DFT results

Q: What does r2SCAN give for magnesium chromate(VI) (MgCrO4) in #12?
A: The phonon cutoff frequency is 1087 1/cm, the ω_LO,max at Γ is 1087 1/cm, the average phonon wavenumber is 426 1/cm, the first-moment Debye temperature is 818 K, the largest gap in the vibrational density of states (VDOS) is 261 1/cm and the zero-point energy is 79.3 meV per atom.

Task: estimate the r2SCAN result for FeMnTaGe in #216 (600 K).
Answer: frequency below which phonons contribute 50% of κ_L in 100 nm grains 116 1/cm and frequency below which phonons contribute 90% of κ_L in 100 nm grains 242 1/cm

Task: estimate the r2SCAN result for LiNa3P2O7 in #20 (remark: signs depend on the cell's orientation).
Answer: second-order nonlinear coefficient d14 -0.10 pm/V

Task: estimate the HSE06 + SOC result for Mo3RbSe3 in #176.
Answer: intrinsic S at 300 K -1 μV/K, intrinsic S at 600 K -3 μV/K and intrinsic S at 900 K -4 μV/K